DFT results

Crystal & Symmetry & Case & Method & Remark & top zone-centre optical mode [cm^-1] & experiment \\
\hline
orthorhombic TiNbGa2 & Pmmm & - & SevenNet-l3i5 (machine-learned potential) & without LO-TO splitting & 264 & - \\
tetragonal ordered HgSe0.8Te0.2 & I-4m2 & [001] axis strained uniaxially by +2% & r2SCAN+D4 & without LO-TO splitting & 165 & - \\
BiSbSe3 & - & free-standing 2D crystal, isotropic in-plane strain of -2% & PET-MAD-S 1.6 (machine-learned potential) & without LO-TO splitting & 210 & - \\
orthorhombic FePI & Pmn2_1 & [010] axis strained uniaxially by +1% & GGA-PBEsol & without LO-TO splitting & 398 & - \\
rhombohedral MgY4ScOs2 & R-3m & - & PET-OMat-S (machine-learned potential) & without LO-TO splitting & 253 & - \\
CdHgZn2S4 & P3m1 & +2% biaxial strain in the (10-10) plane & GGA-PBEsol & without LO-TO splitting & 321 & - \\
HgZn3S4 & P3m1 & - & GGA-PBE & without LO-TO splitting & 321 & - \\
tetragonal ordered PbHf0.5Zr0.5O3 & P4/mmm & - & SevenNet-0 (machine-learned potential) & without LO-TO splitting & 737 & - \\
germanium-III & - & [110] axis strained uniaxially by +2.4% & GGA-PBEsol & without LO-TO splitting & 278 & unstrained Ge (diamond, Fd-3m): highest zone-centre phonon 300.7 cm⁻¹ (single crystal, 298 K, Raman scattering) \\
tetragonal ordered Ga0.5Al0.5P & P-4m2 & - & SevenNet-l3i5 (machine-learned potential) & without LO-TO splitting & 393 & - \\
tetragonal YbPd2Pb2 & I4/mmm & - & r2SCAN meta-GGA & without LO-TO splitting & 164 & - \\
trigonal Ga2NP & P3m1 & [0001] axis strained uniaxially by -1.2% & PET-MAD-S 1.6 (machine-learned potential) & without LO-TO splitting & 587 & - \\
AlB5P6 & Amm2 & - & GFN1-xTB (tight binding) & without LO-TO splitting & 995 & - \\
hexagonal ScNbB4 & P6/mmm & - & GGA-PBEsol & without LO-TO splitting & 831 & - \\
monoclinic Ga5AlAs6 & Cm & - & PET-OMat-S (machine-learned potential) & without LO-TO splitting & 350 & - \\
LiSrLaSn3O9 & P3m1 & - & SevenNet-0 (machine-learned potential) & without LO-TO splitting & 803 & - \\